Al0.8125Ga0.1875N–Al0.375Ga0.625N heterointerface (substrate: AlN(0001)) | HSE06 with spin–orbit coupling (remark: this method failed a lab check: barrier for holes) | hole barrier from Al0.8125Ga0.1875N into Al0.375Ga0.625N: -0.423 eV